1. TiPt3S4Se4 (space group P3m1), at 1 GPa: rev-vdW-DF2 density of states within about 0.4 eV of the Fermi energy 0.332 states/eV per atom
2. Sc3C2Ge (space group No. 194), -2.25% isotropic strain within the (11-20) plane: r2SCAN meta-GGA density of states within about 0.4 eV of the Fermi energy 0.579 states/eV per atom, total energy per atom referenced to zero strain 7.389 meV atom⁻¹, mean in-plane stress σ_∥ (positive = tensile) -3.850 GPa
3. Mg4Co8Al3Si (space group No. 221), in the unit cell of Mg4Rh8Al3Si: r2SCAN+rVV10 (remark: doubtful) density of states within about 0.4 eV of the Fermi energy 0.588 states/eV per atom
4. Sb3Se3O (space group P63/m), on the lattice of Bi3Se3O: WC (remark: doubtful) density of states within about 0.4 eV of the Fermi energy 0.276 states/eV per atom
5. Co2Pt2Ni3Al7 (space group P4/mmm): DFT-LDA density of states within about 0.4 eV of the Fermi energy 0.454 states/eV per atom
6. La5Sn2O12 (space group No. 12): BLYP density of states within about 0.4 eV of the Fermi energy 0.868 states/eV per atom
7. Sc3As2Se (space group No. 12), C2/m-type ordering: v2-sregTM density of states within about 0.4 eV of the Fermi energy 0.346 states/eV per atom
8. SrMn7O12 (space group No. 204), -2% isotropic strain within the (001) plane: DFT (PBEsol) (remark: doubtful: two programs disagree under PBEsol) density of states within about 0.4 eV of the Fermi energy 0.386 states/eV per atom